Simulation summary

- W(110)/w-Al0.67Sc0.33N(0001)/W(110) capacitor in short circuit, 8 cation planes thick, ordered alloy with zigzag chains of the rarer cation, bcc W strained to fit the film, abrupt single-domain model, with 1 N added for each outermost cation at its top interface, polarized away from the top interface: RPBE on r²SCAN+rVV10 geometries (remark: not checked against measurements; an electrode reconstructed) through-thickness electric field in the film (positive along P, negative against it) -5.7 MV/cm
- a shorted capacitor of monoclinic (P21/c) HfO2 (001) between Pt(110) electrodes, 8 cation planes thick, clamped to the polar phase's lattice, twofold axis a along the polar phase's long axis, fcc Pt strained to fit the film, abrupt single-domain model: r²SCAN+rVV10 (remark: not checked against measurements; the electrode is strained by up to 6.2%; an electrode reconstructed) out-of-plane E-field magnitude inside the film 0.0 MV/cm
- short-circuited Mo(110)/Pca2_1-Hf0.5Zr0.5O2(001)/Mo(110) heterostructure, 8 cation planes thick, ordered alloy, bcc Mo strained to fit the film, abrupt single-domain model, polarization relative to cubic fluorite, Al replacing the metal in the top electrode's first plane, P pointing away from the top interface: PBEsol on r²SCAN+rVV10 geometries (remark: not checked against measurements; an electrode reconstructed) through-thickness electric field in the film (positive along P, negative against it) 1.2 MV/cm
- short-circuited W(110)/Pca2_1-ZrO2(001)/W(110) heterostructure, 8 cation planes thick, bcc W strained to fit the film, abrupt single-domain model, polarization counted from cubic fluorite, with 1/2 H added for each outermost cation at its top interface, polarized toward the top interface: TASK on r²SCAN+rVV10 geometries (remark: not checked against measurements) through-thickness electric field in the film (positive along P, negative against it) 0.9 MV/cm
- a shorted capacitor of polar (Pca21) ZrO2 (111) between Ru(0001) electrodes, 6 cation planes thick, hcp Ru strained to fit the film, abrupt single-domain model, polarization counted from cubic fluorite, with 1/2 O removed and 1/2 F added for each outermost cation at its top interface, polarized toward the top interface: LDA on r²SCAN+rVV10 geometries (remark: not checked against measurements) through-thickness electric field in the film (positive along P, negative against it) 0.8 MV/cm
- Mo(110)/w-Al0.67Sc0.33N(0001)/Mo(110) capacitor in short circuit, 8 cation planes thick, ordered alloy with zigzag chains of the rarer cation, bcc Mo strained to fit the film, abrupt single-domain model, with Al in place of the metal of the electrode's first plane at its top interface, polarized away from the top interface: RPBE on r²SCAN+rVV10 geometries (remark: not checked against measurements; an electrode reconstructed) through-thickness electric field in the film (positive along P, negative against it) 4.0 MV/cm
- a shorted capacitor of tetragonal (P4mm) BaTiO3 (001) on SrO-ended SrRuO3(001) and under Al(001), 17 cation planes thick, ending in TiO2, cubic perovskite SrRuO3 and fcc Al strained to fit the film, abrupt single-domain model, polarized away from the top interface: r²SCAN+rVV10 (remark: not checked against measurements; an electrode reconstructed; sensitive to spin; carriers spilled into the film in r2SCAN+rVV10, so barriers and fields reflect a pinned band edge, not the interface) through-thickness electric field in the film (positive along P, negative against it) 1.2 MV/cm
- short-circuited Pt(001)/BaTiO3(001)/Pt(001) capacitor with a tetragonal P4mm film, 17 cation planes, terminated by BaO, fcc Pt lattice-matched to the film, abrupt interfaces, single-domain polarization, all outermost cations at the top interface substituted by La, downward polarization (away from the top): LDA on r²SCAN+rVV10 geometries (remark: not checked against measurements) through-thickness electric field in the film (positive along P, negative against it) 0.4 MV/cm
- short-circuited W(110)/Pca2_1-Hf0.5Zr0.5O2(001)/W(110) heterostructure, 8 cation planes thick, ordered alloy, bcc W strained to fit the film, single domain, polarization counted from cubic fluorite, with Si in place of all the outermost cations at its top interface, polarized toward the top interface: PBEsol on r²SCAN+rVV10 geometries (remark: not checked against measurements) through-thickness electric field in the film (positive along P, negative against it) -0.6 MV/cm
- Ni(111)/w-Al0.86Sc0.14N(0001)/Ni(111) capacitor in short circuit, thickness 8 cation planes, cation-ordered alloy (zigzag chains of the less abundant cation), fcc-Ni strained in plane to the ferroelectric, atomically sharp interfaces, monodomain: PBEsol on r²SCAN+rVV10 geometries (remark: not checked against measurements) through-thickness electric field in the film (positive along P, negative against it) 1.4 MV/cm
- short-circuited Ir(110)/Pca2_1-Hf0.5Zr0.5O2(001)/Ir(110) heterostructure, film thickness 8 cation planes, chemically ordered alloy, face-centered cubic iridium strained in-plane to match the film, atomically sharp interfaces, single-domain state, P measured from cubic fluorite: RPBE on r²SCAN+rVV10 geometries (remark: not checked against measurements) through-thickness electric field in the film (positive along P, negative against it) 2.1 MV/cm
- (001)-oriented polar orthorhombic ZrO2 (space group Pca2_1) between short-circuited titanium-terminated TiN(111) electrodes, 8 cation planes thick, rock-salt TiN strained to fit the film, abrupt single-domain model, polarization counted from cubic fluorite, with 1 O removed for each outermost cation at its top interface, polarized toward the top interface: TASK on r²SCAN+rVV10 geometries (remark: not checked against measurements; a band edge is near the Fermi level in r2SCAN+rVV10, so carriers may spill into the film; the film became distorted at an interface) through-thickness electric field in the film (positive along P, negative against it) -5.9 MV/cm
- Pt(111)/w-Al0.67Sc0.33N(0001)/Pt(111) capacitor in short circuit, film 8 cation layers thick, zigzag-chain ordering of the rarer cation, fcc Pt coherently strained to the film, abrupt monodomain model, full Sc substitution of the outermost cation plane at the top interface, P pointing toward the bottom interface: LDA on r²SCAN+rVV10 geometries (remark: not checked against measurements) through-thickness electric field in the film (positive along P, negative against it) -1.1 MV/cm
- (001)-oriented tetragonal P4mm PbTiO3 sandwiched between SrO-terminated SrRuO3(001) (bottom) and Pt(001) (top), with the electrodes shorted, 17-cation-plane film with TiO2 terminations, cubic-perovskite SrRuO3 and fcc Pt matched to the film in-plane lattice, sharp interfaces, single domain, P pointing toward the bottom interface after spontaneously switching from the opposite state: LDA on r²SCAN+rVV10 geometries (remark: not checked against measurements; carriers spilled into the film in r2SCAN+rVV10, so barriers and fields reflect a pinned band edge, not the interface) through-thickness electric field in the film (positive along P, negative against it) -2.6 MV/cm
- (001)-oriented polar orthorhombic Hf0.5Zr0.5O2 (space group Pca2_1) between short-circuited titanium-terminated TiN(111) electrodes, 8 cation planes thick, ordered alloy, rock-salt TiN strained to fit the film, single domain, polarization counted from cubic fluorite, with Ge in place of all the outermost cations at its top interface, polarized away from the top interface: LDA on r²SCAN+rVV10 geometries (remark: not checked against measurements; an interface reacted; the film became distorted at an interface) through-thickness electric field in the film (positive along P, negative against it) -10.1 MV/cm
- a shorted capacitor of wurtzite Al0.67Sc0.33N (0001) on Mo(110) and under Ti-ended TiN(111), 8 cation planes thick, ordered alloy with zigzag chains of the rarer cation, bcc Mo and rock-salt TiN strained to fit the film, abrupt single-domain model, polarized away from the top interface: RPBE on r²SCAN+rVV10 geometries (remark: not checked against measurements; the top electrode is strained by up to 5.6%) through-thickness electric field in the film (positive along P, negative against it) 4.1 MV/cm